DFT results

According to PET-OMat-S (machine-learned potential), V2MoSi2 (space group P4/mbm) (on the lattice of Ta2MoSi2) has a bulk modulus B0 of 108 GPa.

According to optB88-vdW, Ir2Ti (space group Cmmm) has a ΔHf of -0.81 eV atom⁻¹.